DFT results

Formula  System  Functional  Remark  Reaction energy of formation from solid cobalt, gaseous CH4 and gaseous H2 [eV]  Change in adsorption energy relative to the clean surface (positive = weaker binding) [eV]
Co(cyclo[C(CHCH3)CHCHCHCH])(EtCp) adsorbed on Si-terminated CoSi2(111) precovered with 16.1 Si per nm²  A = 1.49 nm²  rev-vdW-DF2  this method missed its lab check on clean surfaces  12.92  -0.13